DFT results

We ran r2SCAN+rVV10 on O-deficient, In-doped monoclinic HfO₂ (P21/c), 6.25% of cation sites holding In and 1.56% of O sites empty for charge neutrality (clamped to the polar phase's (111) plane at -2% biaxial strain, in its own lowest orientation, one quasi-random Hf30In2O63 cell) (remark: the monoclinic phase is strongly distorted) and found that its mean Born charge of indium is 3.51 e, its mean Born charge of hafnium is 5.14 e and its mean Born charge of oxygen is -2.56 e.